- MgPtGa [P6₃/mmc, hexagonal]: r²SCAN ΔE (half-Heusler) 37 meV/atom
- NiRhAs [P4/nmm]: r²SCAN ΔE (half-Heusler) 86 meV/atom
- NaSrP [P4/nmm, tetragonal]: r²SCAN ΔE (half-Heusler) -9 meV/atom
- NaZnAs [P4/nmm]: r²SCAN ΔE (half-Heusler) 145 meV/atom
- NaInGe [P4/nmm]: r²SCAN ΔE (half-Heusler) -50 meV/atom
- LiBeP [P6₃/mmc, hexagonal]: r²SCAN ΔE (half-Heusler) 50 meV/atom
- SrAuP [P6₃/mmc, hexagonal]: r²SCAN ΔE (half-Heusler) 365 meV/atom